Computed values

formula, space group, case, functional, result
intermetallic Sc2Zn, No. 63, -, r2SCAN+SOC, atomic volume 20.5 Å³ per atom
SrLuCuSe2S, No. 36, -, HSE06, enthalpy of formation -1.78 eV/atom
strontium hafnium sulfide (Sr2HfS4), No. 139, -, PBEsol+SOC, direction-averaged hole mass mh (harmonic mean) 0.767 mₑ
Sr2CN2F2, P-3m1, -1% uniaxial strain along [1-100], r2SCAN, theoretical smallest direct gap 4.131 eV
Zn2Cd3S2Te3, Imm2, -, PBEsol, polycrystalline transverse sound velocity 1.863 km s⁻¹; elastic-constant Debye temperature TD 206.1 K
niobium ruthenium arsenide (NbRuAs), No. 216, on the lattice of NbRuSb, LDA, theoretical bandgap 0.34 eV
ordered Ba0.5Ca0.5Te, No. 166, -, LDA, theoretical smallest direct gap 1.893 eV
B2NP, No. 115, +1% biaxial strain in the (001) plane, PBEsol, energy relative to the unstrained structure 2.518 meV/atom; mean in-plane stress (negative in compression) 4.823 GPa